CaLa3In4 [I4mm] by DFT-PBEsol => DOS at E_F 0.951 states/eV per atom
Sr2ZrVO6 [P4/mmm], +4.5% biaxial strain in the (001) plane by DFT-PBEsol => DOS at E_F 0.285 states/eV per atom, DOS spin polarization near E_F 100 %, maximum local spin moment 0.958 μB
Se6 Ti2 Zr1, nanosheet by DFT-PBEsol => DOS at E_F 0.320 states/eV per atom
C15 HfV₂ [Fd3̄m, no. 227] by DFT-PBE (remark: doubtful) => DOS at E_F 2.544 states/eV per atom